Simulation summary

crystal	symmetry	case	experimental value	method	remark	result
MoRu2Ni	P-6m2	at 1.5 GPa	-	HSE06	-	atomic volume 13 A^3/atom
Zn5S3SeTe	R3m	-	-	HSE06	-	calculated smallest direct gap 1.185 eV
RuAu3	P-6m2, hexagonal	-	-	PBEsol	-	average DOS within approximately ±0.2 eV of the Fermi level 0.809 states/eV per atom; ⟨v_F⟩ 4.392 10⁵ m/s; spin polarization around the Fermi energy 14.97 %; max. atomic spin moment m_s 0.964 μ_B
Sr2TeI2	P-3m1, trigonal	-	-	vdW-DF2	-	E_form -2.0 eV/atom
MgVCl6	R-3, rhombohedral	-	-	PBEsol+U	-	magnetic moment 0.1 Bohr magnetons per atom
La4Hg3Zn	P4/mmm, tetragonal	at 8 GPa	-	HISS	-	wavenumber of the lowest-lying optical phonon at the Brillouin zone centre (negative if imaginary) 44.35 cm^-1
cassiterite (tin dioxide)	-	+0.75% biaxial strain in the (100) plane	SnO2 (P42/mnm): band gap 3.6 eV (n-type)	QSGW	-	calculated bandgap 3.8 eV
In5Al2P4As3	R3m, rhombohedral	+0.8% biaxial strain in the (0001) plane	-	PET-OMAD-S+D3(BJ) (machine-learned potential)	without LO-TO splitting	maximum zone-center phonon frequency (no LO-TO splitting) 439 cm^-1
NaBaHgAs	F-43m	-	-	HSE06	-	calculated smallest direct gap 1.332 eV
LaNbSe4	P2/c, monoclinic	-	-	SevenNet-0+D3(BJ) (machine-learned potential)	-	bulk modulus 50 GPa
SnHfO3	R-3c, rhombohedral	-	-	PBEsol	-	directional harmonic mean hole mass ⟨1/m_h*⟩⁻¹ 0.539 m0; relative total energy (R3m phase taken as zero) 66.70 meV/atom
RuMo3CN	Imm2, orthorhombic	-	-	rev-vdW-DF2	-	average DOS within approximately ±0.2 eV of the Fermi level 0.515 states/eV per atom